Simulation summary

Task: estimate the PET-OMat-S (machine-learned potential) result for TaNb3AsBi3 in Pmm2.
Answer: lowest optical phonon at the zone centre (negative if imaginary) 40.39 cm⁻¹

Q: What does DFT (PBEsol) give for SrRu2S4O2 in C2 (under biaxial strain of +1% in the (001) plane)?
A: The lowest optical phonon at the zone centre (negative if imaginary) is 44.75 cm⁻¹.

Task: estimate the SevenNet-l3i5+D3(BJ) (machine-learned potential) result for rhombohedral bismuth telluride in R-3m (under uniaxial strain of +3% in the [11-20] direction).
Answer: lowest optical phonon at the zone centre (negative if imaginary) 37.67 cm⁻¹

Task: estimate the PET-OMAD-S (machine-learned potential) result for Zr2As in I4/mmm.
Answer: lowest optical phonon at the zone centre (negative if imaginary) 91.51 cm⁻¹

Task: estimate the EAM (force field) result for CuCo5 in P-62m.
Answer: lowest optical phonon at the zone centre (negative if imaginary) 129.8 cm⁻¹

Task: estimate the MACE-MPA-0 (machine-learned potential) result for RuAl2 in Fddd (+1.5% uniaxial strain along [010], other dimensions held).
Answer: lowest optical phonon at the zone centre (negative if imaginary) 123.0 cm⁻¹

Task: estimate the DFT (PBEsol) result for In2Al2SbAs3 in P-4m2 (under uniaxial strain of +0.75% in the [001] direction).
Answer: lowest optical phonon at the zone centre (negative if imaginary) 34.55 cm⁻¹

Q: What does DFT-LDA give for solid hydrogen peroxide (HO) in P41212 (+2.4% biaxial strain in the (110) plane, other dimensions held)?
A: The lowest optical phonon at the zone centre (negative if imaginary) is 123.7 cm⁻¹.